First-principles data

- L12 FePd3 (Pm-3m), no spin: DFT (PBEsol) electronic DOS in a window of about ±0.4 eV centered on the Fermi energy 2.187 states/eV per atom, ΔE relative to the FM-initialized calculation 1230 meV per Fe atom
- K2SnI6 (P21/c): PET-OMat-S (machine-learned potential) (remark: without LO-TO splitting) highest optical phonon frequency at Γ 153 cm-1
- layered perovskite strontium pyroniobate (Cmc21): r2SCAN meta-GGA electron effective mass m* 1.07 m0
- Pt3Se2 (R32): HSE06 hybrid DFT bulk elastic modulus 129 GPa